DFT results

wurtzite GaN (No. 186), manganese–germanium complex (Mn_Ga–Ge_Ga), charge 0, spin 5/2, about C1 symmetry, nucleus: Ga with 4 N at 1.91 to 1.96 Å, 3.18 Å from the atom with the most spin, the higher in isotropic coupling's size of 2 such by r2SCAN on HSE06 geometries (remark: the isotropic part lacks core polarization; in a test radical the isotropic part was over 25% off the all-electron value) => isotropic ⁶⁹Ga hyperfine coupling a 10.7 MHz, axial ⁶⁹Ga hyperfine coupling b (A∥ = a + 2b) 0.63 MHz